An In atom (neighbours O at 2.02, 2.07, 2.12, 2.13 and 2.64 Å; nearest metal Zn at 3.03 Å; 2.85 Å from the defect) at interstitial H (charge +1; as a hydroxyl; nearest metals Ga at 2.3 Å, Ga at 2.3 Å, Zn at 2.5 Å, In at 2.9 Å and In at 3.0 Å) in amorphous InGaZnO4 of low density (5.53 g/cm³) was studied in r2SCAN meta-GGA (remark: not checked against measurements; a learned potential made the glass; includes a lasting rearrangement of the glass; without the cell's charged background, about 0.2 eV higher per unit of positive charge; with the core hole its sign may differ), where its initial-state In 1s core-level binding energy shift relative to the In average in the defect-free film equals 0.07 eV and its ΔE$_{B}$(In 1s, initial state) with respect to the same site in the defect-free cell equals 0.34 eV.